First-principles data

crystal  system  theory  remark  W 4f7/2 BE (vs. EF, one-point calibration to experiment) [eV]  W 4f7/2 binding energy shift relative to the substrate peak [eV]  W 4f7/2 initial-state shift vs. the substrate line [eV]  ΔBE_final(W 4f7/2) vs. substrate peak [eV]
bare W(110)  surface W atom (bonded to 10 W, and to Cl of the adsorbate; level with the adsorbate-free surface's top heavy atom; one of 8 alike) beside the adsorbed product of the step MoCl4* → MoCl3* + Cl* (earlier: MoCl5 dissociates at its bond to Cl), coverage 0.88 per nm²  r2SCAN ΔSCF on r2SCAN+rVV10 geometries  its lab check passed, but had no case like this; the product may have lower forms  31.19  -0.21  -0.02  -0.19